LAK on r²SCAN geometries run on non-crystalline InGaZnO4 formed by cooling at 270 kelvin per picosecond, O atom (bonded to 4 Zn; to 1 In and 3 Zn without the defect; 2.07 Å from the defect) at an O vacancy (charge +2; the missing O was bonded to 1 In and 2 Zn; nearest metals Zn at 1.9 Å, Zn at 2.3 Å, In at 2.4 Å, Zn at 3.3 Å and In at 3.3 Å) (remark: such values missed their lab check; a learned potential made the glass) finished: quadrupole coupling C_Q of ¹⁷O = 2.95 MHz